Simulation summary

Formula, Space group, Method, Result
BiSbAs, "C2/m, No. 12", r²SCAN+rVV10, minimum Sb–As interatomic distance 2.69 angstrom; minimum Bi–As interatomic distance 2.83 angstrom
Sr3GeO5, P4/ncc, r2SCAN, minimum Ge–O interatomic distance 1.76 angstrom; minimum Sr–O interatomic distance 2.44 angstrom
Gd8Sn3O8, C2/m, r2SCAN, minimum Gd–O interatomic distance 2.20 angstrom; minimum Gd–Sn interatomic distance 3.31 angstrom
rhombohedral LaFeO3, R-3c, r²SCAN+U, minimum Fe–O interatomic distance 2.00 angstrom; minimum La–O interatomic distance 2.41 angstrom
BaSrIrGe, R3m, r²SCAN+rVV10, minimum Ir–Ge interatomic distance 2.49 angstrom; minimum Sr–Ge interatomic distance 3.21 angstrom; minimum Ba–Ir interatomic distance 3.31 angstrom
RhCoCa3O6, "R-3c, No. 167", r2SCAN, minimum Rh–O interatomic distance 2.00 angstrom; minimum Co–O interatomic distance 2.12 angstrom; minimum Ca–O interatomic distance 2.31 angstrom
CsPbPuS3, P21/m, r²SCAN+rVV10, minimum Pb–S interatomic distance 2.70 angstrom; minimum Pu–S interatomic distance 2.79 angstrom; minimum Cs–S interatomic distance 3.34 angstrom
AlPSe, "C2/m, No. 12", r²SCAN+rVV10, minimum Al–P interatomic distance 2.33 angstrom; minimum Al–Se interatomic distance 2.41 angstrom